Calculated properties

Compound & Symmetry & Functional & Density [g cm⁻³] & Decomposition energy (negative if stable) [meV atom⁻¹] & E$_{coh}$ [eV atom⁻¹] \\
\hline
triclinic Sc$_{4}$S$_{6}$O$_{23}$ & P1 & r2SCAN & 2.47 & 35 & 5.22 \\